Simulation summary

Crystal & Symmetry & Functional & Remark & Enthalpy of mixing ΔH$_{mix}$ from the Pm end members BaSrF$_{2}$ClI and BaPbF$_{2}$ClI [meV per atom] \\
\hline
Ba2SrPbF4Cl2I2 & Pm & WC & doubtful: it includes the strain energy of another functional's geometry & -6.982 \\